Computed values

- WAlO4 (Cmmm), +1.2% biaxial strain in the (010) plane: MACE-MPA-0 (machine-learned potential) (remark: doubtful: it relaxed to a cell whose proportions differ from the given one's by over 8%) energy relative to the unstrained cell 3.653 meV/atom, mean in-plane stress, positive in tension 4.519 GPa
- Ag2ZrCl6 (R-3), -1% biaxial strain in the (0001) plane: r²SCAN+rVV10 energy relative to the unstrained cell 0.623 meV/atom, mean in-plane stress, positive in tension -0.410 GPa